Formula & Space group & Theory & Volume [Å³ per atom] \\
\hline
KCu2S2 & P-3m1 & rev-vdW-DF2 & 19.2 \\